DFT results

## cubic Sr<sub>6</sub>N<sub>2</sub>BiSb in Fm-3m, cubic
mBJ results
hole effective mass (harmonic mean over directions): 0.303 mₑ

## tetragonal PSO in I4/mmm, tetragonal
LDA results
ΔH<sub>f</sub>: -0.65 eV per atom

## rhombohedral Cd<sub>8</sub>SeTe<sub>7</sub> in R3m, rhombohedral
HSE06 results
theoretical lowest direct band-gap energy E<sub>dir</sub>: 1.275 eV

## orthorhombic Pt<sub>2</sub>Al in Pmma, orthorhombic, +1.5% equibiaxial strain in (001)
PBEsol results
density of states within about 0.4 eV of the Fermi energy: 0.262 states/eV per atom
energy relative to the unstrained structure: 7.884 meV atom⁻¹
mean in-plane stress (negative in compression): 5.699 GPa

## tetragonal ScGa<sub>2</sub>Al<sub>2</sub> in I4/mmm, tetragonal
PBEsol results
remark: doubtful: two programs disagree under PBEsol
density of states within about 0.2 eV of the Fermi energy: 0.461 states/eV per atom

## cubic HfPo in Fm-3m, cubic
r²SCAN results
ΔH<sub>f</sub>: 0.28 eV per atom

## tetragonal Hf<sub>3</sub>Te<sub>2</sub> in I4/mmm, tetragonal, [100] axis strained uniaxially by +1.5%
LDA results
density of states within about 0.2 eV of the Fermi energy: 0.486 states/eV per atom

## coesite (SiO<sub>2</sub>), +1% equibiaxial strain in (100)
PBEsol results
strong-absorption onset (α = 10 μm⁻¹): 7.398 eV
R at 589 nm: 6.089 %
refractive index at a wavelength of 589 nm: 1.655
optical extinction coefficient at a wavelength of 589 nm: 0.000
refractive index at a wavelength of 193 nm: 1.898
optical extinction coefficient at a wavelength of 193 nm: 0.004
experiment: unstrained SiO2 (coesite, monoclinic, C2/c): refractive index = 1.599 (at 589 nm)